DFT results

We ran r²SCAN ΔSCF on r²SCAN+rVV10 geometries on a C atom (in C4H12NSi; bonded to 3 H and Si; one of 2 alike) of the adsorbed product of the step O-H* + SiMe2(NMe2)2 → O-SiMe2(NMe2)* + HNMe2 on amorphous SiO2 with a surface OH density of 4.1 nm⁻² (θ = 0.69 nm⁻²) (remark: its lab check passed, but had no case like this; one small patch, and a learned potential made the glass; the surface is metastable, as it has a lower form; the product may have lower forms) and found that its C 1s BE (vs. E_vac of the adsorbate-free surface, one-point calibration to experiment) is 289.98 eV.

We ran PBEsol ΔSCF on r²SCAN+rVV10 geometries on a C atom (bonded to 2 H and 2 C; one of 2 alike) of intact adsorbed Ru(EtCp)2 on adsorbate-free Ru (0001) facet (θ = 0.99 nm⁻²) (remark: its lab check passed, but had no case like this; at best metastable, as a reacted form is lower) and found that its BE(C 1s) relative to the Fermi edge with single-line experimental calibration is 284.99 eV.